DFT results

Q: What does HSE give for ZnCd2SSe2 in Cmc21?
A: The theoretical energy gap is 1.99 eV.

Q: What does HSE give for CrTi2SiC4 in P3m1 (remark: doubtful: it includes the strain energy of another functional's geometry)?
A: The E_f is -0.01 eV per atom.